Calculated properties

At the BLYP level, a Pb atom occupying an Al lattice site (site 1 of 3) in Ni4AuAl3 in P4/mmm (site fraction 1/12) shows a N(E) within ~0.4 eV of E_F of 0.476 states/eV per atom.

At the HSE06 level, La3MnGaS7 in P6_3 (remark: not the ground state) shows a formation enthalpy of -1.9 eV atom⁻¹.

According to HISS, a slab model of the (11-20) surface of SrBiO3 (~12 Å thick, indexed on the ordered crystal's axes) has a calculated E_g of 2.1 eV.

According to PBEsol, the (100) surface of TaGeSb in P4/nmm (9.3 Å film) has a work function Φ of 4.5 eV.

At the PBEsol level, a (10-10)-oriented surface of BaTlSb in P6_3mc (thickness t = 8.4 Å) shows an avg. NN distance r_NN of 3.114 Å, a slab thickness between the outermost nuclei of 7.179 Å and a shortest nearest-neighbor distance of 3.016 Å.

According to rVV10, a freestanding sheet of NiI3 in R-3 (1L) has a net spin moment of 0.3 Bohr magnetons per atom.

At the PBEsol level, a Ti atom occupying a Sr lattice site in tetragonal SrHfO3 in I4/mcm (site fraction 1/8) shows a total magnetization of the cell of 2.001 μ_B and a maximum local spin moment of 1.542 μ_B.

At the HSEsol+SOC level, a (110)-oriented surface of LaTa2Ru3 in P4/mmm (thickness t = 6.6 Å) shows a N(E) within ~0.2 eV of E_F of 0.797 states/eV per atom.

According to rMS-RPBEl, CaTl3 in Pm-3m has a N(E) within ~0.2 eV of E_F of 0.537 states/eV per atom and a Fermi velocity averaged over the Fermi surface of 9.152 10⁵ m/s.

At the PBEsol level, a (11-20)-oriented surface of HfN in P6_3/mmc (thickness t = 6.3 Å) shows a work function Φ of 3.6 eV. As measured, HfN (Fm-3m) has a work function of 3.7 eV.

According to r2SCAN, Cd2Ge2AsP3 in C2 has an average volume per atom of 23 Å^3/atom.

At the SevenNet-l3i5 (machine-learned potential) level, a Zn atom occupying a Cd lattice site (site 2 of 6) in CdO in P3m1 (site fraction 1/24) shows an energy of substitution of -0.7 eV.

At the SevenNet-l3i5 (machine-learned potential) level, a neutral O vacancy (site 4 of 6) in LaTa3O9 in Pnma (52-atom supercell, elemental reference states) shows a formation enthalpy of 4.9 eV.

At the MS-B86bl level, a neutral Pb-on-Cd antisite in K2CdPbO4 in P2/m (32-atom cell) shows a calculated largest eigenvalue gap in the neighborhood of the Fermi level of 0.743 eV and a calculated E_LUMO − E_HOMO of 0.617 eV.

According to r2SCAN+rVV10, a (001)-oriented surface of AuSn3Sb in P2_1/c (thickness t = 5.9 Å) has a work function Φ of 4.3 eV.

At the PET-OMat-S (machine-learned potential) level, Pd3CuIn2 in P4/mmm (remark: without LO-TO splitting) shows a highest phonon wavenumber at q = 0 (without LO–TO splitting) of 181 cm^-1.

According to PET-OMAD-S (machine-learned potential), a neutral Cu self-interstitial in SrPtCuAs2 in P4/nmm (30-atom supercell, elemental reference states) has a formation enthalpy of 1.5 eV.

At the r2SCAN+D3(BJ)-ATM level, a (010)-oriented surface of BaVSn2F8 in P-1 (thickness t = 16.5 Å) shows a conduction band minimum below the vacuum level of 2.4 eV.

At the HISS level, a (11-20)-oriented surface of CdZn3Se2Te2 in R3m (thickness t = 6.3 Å) shows a conduction band minimum below the vacuum level of 3.4 eV.

At the PBEsol level, MgSc4Al5 in P4/mmm shows a N(E) within ~0.2 eV of E_F of 0.573 states/eV per atom.

According to r2SCAN, a Cd atom occupying a Zn lattice site in LaHg2Zn in Fm-3m (site fraction 1/8) has a length of lattice vector a of 7.289 Å, an average distance from the dopant site to its 8 nearest neighbors of 3.179 Å and a change in average atomic volume of 0.565 %.

At the r2SCAN level, ordered TaSi1.5Ge0.5 in Amm2 shows a crystallographic density D_x of 9.634 g/cc, an avg. NN distance r_NN of 2.693 Å, a length of lattice vector a of 4.664 Å, a unit cell dimension b of 4.665 Å, a cell parameter along the c axis of 8.219 Å and a mean Ge–neighbor distance (10 nearest neighbors) of 2.715 Å.

At the MGGAC level, a slab model of the (100) surface of BaRuIrAs2 (approximately 8 Å thick) shows a work function Φ of 3.9 eV.

At the HSE06 level, a Ti atom occupying a Hf lattice site in ordered Hf0.5Zr0.5V2 in F-43m (site fraction 1/4) shows a N(E) within ~0.4 eV of E_F of 1.419 states/eV per atom.